Calculated properties

Formula & Space group & Case & Method & Remark & Result \\
\hline
wurtzite GaN & P63mc & Ge on N's site, net spin 3 μB at charge +2 and 2 μB at charge +1, in a metastable form at charge +1 & HSE & the carrier changes its orbital on the way; such barriers missed their lab check, and real ones can be far lower & activation barrier for capture of an electron at charge +2, Marcus model 1.48 eV; height of the crossing point above the initial-state minimum in the configuration coordinate diagram, hole capture at q = +1 0.07 eV; hole capture barrier from Marcus theory (initial charge state +1) 0.05 eV \\
β-Si3N4 & - & point defect Hg_Si, net spin moment: 1 μB for charge -1, 0 μB for charge -2 & r²SCAN & such barriers missed their lab check, and real ones can be far lower & hole capture barrier from Marcus theory (initial charge state -2) 0.23 eV \\
low quartz (SiO2) & - & point defect Cu_i, total magnetic moment 1 μB for q = 0 and 0 μB for q = -1, metastable configuration at q = 0 & HISS & one charge is never the lowest (negative U); such barriers missed their lab check, and real ones can be far lower & activation barrier for capture of an electron at charge 0, Marcus model 1.96 eV; hole capture barrier from Marcus theory (initial charge state -1) 2.16 eV \\
monoclinic HfO2 & P21/c & point defect As_Hf, net spin moment: 0 μB for charge -3, 1 μB for charge -4 & HSE & one charge is never the lowest (negative U); the same atoms are lower as another defect; a lower electronic state was found; it has rearranged away from the named sites; one vibration describes it poorly; from an extrapolated curve; such barriers missed their lab check, and real ones can be far lower & activation barrier for capture of an electron at charge -3, Marcus model 0.75 eV \\
diamond cubic Si & Fd-3m & interstitial Be, net spin 1 μB at charge +1 and 0 μB at charge 0, in a metastable form at charge 0 & HSE & such barriers missed their lab check, and real ones can be far lower & activation barrier for capture of an electron at charge +1, Marcus model 0.17 eV; height of the crossing point above the initial-state minimum in the configuration coordinate diagram, hole capture at q = 0 1.73 eV \\
β-Ga2O3 & C2/m & C on O's site, on the O site with 3 Ga neighbours at a mean 1.87 Å, net spin 0 μB at charge 0 and 1 μB at charge -1 & HSE & one vibration describes it poorly; from an extrapolated curve; such barriers missed their lab check, and real ones can be far lower & activation barrier for capture of an electron at charge 0, Marcus model 0.32 eV \\
4H-SiC & P63mc & Rh on Si's site, on the hexagonal site of Si, net spin 1 μB at charge 0 and 2 μB at charge -1 & r²SCAN & such barriers missed their lab check, and real ones can be far lower & activation barrier for capture of an electron at charge 0, Marcus model 0.21 eV; hole capture barrier from Marcus theory (initial charge state -1) 2.11 eV \\
α-Al2O3 & - & point defect Rh_Al, net spin moment: 0 μB for charge 0, 1 μB for charge -1 & DD-r2SCAN & such barriers missed their lab check, and real ones can be far lower & activation barrier for capture of an electron at charge 0, Marcus model 0.81 eV \\